{"formula": "sapphire (alumina)", "case": "Ni_i, charge +1, spin 1/2, about Ci symmetry, nucleus: Al with 6 O at 1.84 to 2.01 Å and 1 Ni at 2.18 Å, 2.18 Å from the atom with the most spin, mean of 2 alike", "xc": "r²SCAN on HSE06 geometries", "²⁷Al quadrupolar coupling constant [MHz]": -5.05, "integrated spin magnetization in the atom's Voronoi volume [electrons]": -0.007}
{"formula": "wurtzite aluminum nitride", "case": "Cd_Al, charge +1, spin 1, about C1 symmetry, nucleus: Al with 4 N at 1.88 to 1.89 Å, 3.81 Å from the atom with the most spin", "xc": "HSE", "²⁷Al quadrupolar coupling constant [MHz]": -2.92, "quadrupolar asymmetry parameter ηQ": 0.60, "integrated spin magnetization in the atom's Voronoi volume [electrons]": 0.002, "site-projected net spin of s character (PAW sphere) [electrons]": -0.002, "integrated d spin density inside the atomic PAW sphere [electrons]": 0.005}